DFT results

Calculations on HfZr2NbO8 [Pmm2] (+3.6% biaxial strain in the (001) plane) with PET-OMat-S (machine-learned potential) yield an energy relative to the unstrained cell of 45.70 meV/atom and a mean in-plane stress, positive in tension of 17.06 GPa.